DFT results

Sc5Pt4Ge6 (space group Immm) by r2SCAN => width of the energy window where the principal components of Re ε differ in sign 0.00 eV, CIELAB chroma 1, CIE 1976 lightness (L*) 75.3, a* 1, yellowness (b*) 0.0, lowest of the three principal plasma energies 1.59 eV
Er6Ga2Al (space group Immm) by r2SCAN+rVV10 => width of the energy window where the principal components of Re ε differ in sign 0.00 eV, CIELAB chroma 5, CIE 1976 lightness (L*) 77, a* 0.00, yellowness (b*) 5, lowest of the three principal plasma energies 1.22 eV
Sc11Os4 (space group Fm-3m) by r2SCAN => width of the energy window where the principal components of Re ε differ in sign 0.00 eV, CIELAB chroma 2, CIE 1976 lightness (L*) 74.8, a* -1, yellowness (b*) -2, lowest of the three principal plasma energies 1.64 eV
hexagonal Ta5Ge3B (space group P63/mcm, #193) by r2SCAN => width of the energy window where the principal components of Re ε differ in sign 0.00 eV, CIELAB chroma 4, CIE 1976 lightness (L*) 78, a* 0.00, yellowness (b*) 4, lowest of the three principal plasma energies 3.41 eV